DFT results

| Compound | System | Functional | Remark | Minimum segregation energy over all sites, relative to a substitutional site in bulk NiSi2 (negative if bound) [eV] |
|---|---|---|---|---|
| Ru substituting for Ni at the Σ5 (210)[001] symmetric tilt grain boundary in fluorite NiSi2 | one solute atom per 1.30 nm² | DFT-PBEsol | not checked against measurements | -0.30 |